| Crystal | Functional | Energy to dissolve one formula unit of the magnesium compound in the host [meV per formula unit] | Energy to dissolve one formula unit of the host in the rock-salt magnesium compound [meV per formula unit] | Energy of the random half-and-half alloy on the host's lattice, above the two compounds [meV per formula unit] |
|---|---|---|---|---|
| zinc-blende ZnS | r2SCAN meta-GGA | 164 | 715 | 57 |